{"formula": "IrZn₁₅", "sg": "P6̄m2, hexagonal", "xc": "r2SCAN meta-GGA", "compression modulus [GPa]": 111}
{"formula": "Nb₇Re", "sg": "I4/mmm, tetragonal", "xc": "r2SCAN meta-GGA", "E_form [eV/atom]": -0.12}
{"formula": "Ba₃Sr₄O₇", "sg": "R3̄m, rhombohedral", "xc": "G₀W₀@r²SCAN (with r²SCAN's spin-orbit coupling added)", "calculated minimum direct band gap (G0W0+SOC) [eV]": 4.70, "calculated ΔE_g (direct minus fundamental, SOC-corrected G0W0) [eV]": 0.00}
{"formula": "(310) CaNi₂F₆ surface", "sg": "Pbcn, orthorhombic", "xc": "r2SCAN meta-GGA", "E_surf [J/m²]": 0.69}
{"formula": "double perovskite Gd₂MgIrO₆", "xc": "r2SCAN meta-GGA", "mass density [g/cm³]": 8.91, "formation energy ΔE_cp relative to the most competing phases [meV/atom]": 13, "cohesive energy E_c [eV/atom]": 6.13}
{"formula": "(112̄4) MnFeGa surface", "sg": "P6₃/mmc, hexagonal", "xc": "r2SCAN meta-GGA", "E_surf [J/m²]": 1.66}
{"formula": "BaZn2O3", "sg": "Cmc21", "xc": "r2SCAN meta-GGA", "cell volume per atom [A^3/atom]": 14.9}
{"formula": "MoSeS", "sg": "P-3m1", "case": "As on S's site", "xc": "a hydrogen-like model (on r²SCAN+rVV10's band mass)", "remark": "a hydrogen-like estimate", "acceptor energy level E_A measured from the top of the valence band [eV]": 0.10, "ionisation energy of the defect's deepest level with respect to the closer band edge [eV]": 0.10}
{"formula": "Ca₂Ti₃O₈", "sg": "C2/m, monoclinic", "case": "neutral Ti monovacancy", "xc": "r2SCAN meta-GGA", "vacancy-induced Δμ_tot [μB]": 0.00}
{"formula": "Eu₂Te₅", "sg": "Cmcm, orthorhombic", "xc": "r²SCAN+rVV10", "remark": "the magnetic order is undecided", "total magnetic moment per atom [μ_B/atom]": 0.92}
{"formula": "Sb17S27", "sg": "P1", "xc": "r2SCAN meta-GGA", "G-modulus [GPa]": 10, "E-modulus [GPa]": 24}
{"formula": "Sc3GeSe2", "sg": "Immm", "case": "(103) surface", "xc": "r2SCAN meta-GGA", "electron work function [eV]": 3.39}
{"formula": "YZr₂N₃", "sg": "C2/m, monoclinic", "xc": "r2SCAN meta-GGA", "remark": "100% if the elements aren't told apart", "fractional area of the dominant set of symmetry-equivalent faces on the Wulff polyhedron [%]": 67}
{"formula": "Ge₃Te₄", "sg": "R3̄m, rhombohedral", "xc": "r²SCAN+rVV10", "E_form [eV/atom]": -0.03}
{"formula": "(010) Rb₂SnAs₂ surface", "sg": "Ibam, orthorhombic", "xc": "r2SCAN meta-GGA", "CO₂ adsorption energy ΔE_ads in the molecular state from r2SCAN [eV]": -0.70}
{"formula": "CrTe₈Se₇O₃₂", "sg": "P1, triclinic", "xc": "r2SCAN meta-GGA", "G-modulus [GPa]": 21, "E-modulus [GPa]": 51}